Computed values

ωB97X predicts that CaHCl2 (space group P-1) has a calculated largest energy gap near the Fermi level of 12.22 eV and a calculated E_gap (HOMO-LUMO) of 12.22 eV.
DFT (PBEsol) gives SrRuIrSi2 (space group I-4m2) an incompressibility of 111 GPa.
DFT (LDA) gives Sc3Pt2(10-10) surface (space group P-3m1) (film 3.9 angstroms in thickness) a N(E) within ~0.2 eV of E_F of 1.271 states/eV per atom.
TM predicts that a Ta-on-Mo substitution in Cs3MoO3F3 (space group R3) (on 1 of 4 sublattice sites) has a total spin magnetic moment of the cell of 1 μ_B and a max. atomic spin moment m_s of 0.287 μ_B.
DFT (PBEsol) predicts that neutral vanadium on the Pd site in VPt6Pd (space group P4/mmm) (32 atoms/cell) has an average outward breathing displacement of the defect's nearest neighbours of -0.052 Å and a largest atomic shift in the host crystal of 0.061 Å.
DFT (PBEsol) predicts that a (100) film of LaTi2Ga4 (about 14 Å thick (on the ordered crystal's own axes), with Al for the outermost Ga) has a N(E) within ~0.2 eV of E_F of 1.081 states/eV per atom.
r2SCAN+rVV10 gives a Sc-on-Mg substitution in wolframite-type magnesium wolframate (on 1 of 4 sublattice sites) a total spin magnetic moment of the cell of 1 μ_B and a max. atomic spin moment m_s of 0.268 μ_B.
DFT (LDA) gives Mn substituting for Mg (7-fold site) in Mg4PdZn2 (space group R-3m) (1 in 16) a N(E) within ~0.4 eV of E_F of 0.386 states/eV per atom, a spin polarisation in the vicinity of the Fermi level of -13.41 %, a total spin magnetic moment of the cell of 3.839 μ_B and a max. atomic spin moment m_s of 3.571 μ_B.